DFT results

Formula & Symmetry & Case & Functional & Calculated band gap [eV] & measured \\
\hline
NaHF$_{2}$ & No. 166 & - & HSE06@PBE & 9.15 & - \\
B1 CsF & - & at p = 2 GPa & GW (G₀W₀@PBE) & 8.42 & CsF (rock salt, Fm-3m) at ambient pressure: band gap 9.8 eV (mostly low-temperature values) \\
AlN & - & - & HSE06@PBE & 5.54 & band gap 6.2 eV (2H, direct) \\
NaInO$_{2}$ & No. 166 & uniaxial [0001] strain of -2.25%, laterally clamped & GLLB-SC & 4.56 & unstrained NaInO2 (R-3m): band gap 3.9 eV (powder) \\
Al3AsSb2 & P3m1 & - & HSE06@PBE & 1.05 & - \\
ordered InP$_{0.75}$As$_{0.25}$ & No. 160 & - & HSE06 & 1.08 & - \\
ordered ZnSe$_{0.5}$Te$_{0.5}$ & No. 115 & uniaxially strained by +1% along [001] & PBE0 & 2.37 & unstrained ZnSe0.5Te0.5 (alloy, F-43m): band gap 2.12 eV \\
L12 Pt$_{3}$In & No. 221 & -1.5% (001) biaxial strain, out-of-plane dimension fixed & r2SCAN & 0.00 & unstrained Pt3In (Cu3Au type, Pm-3m): band gap 0 eV (a metal, no gap) \\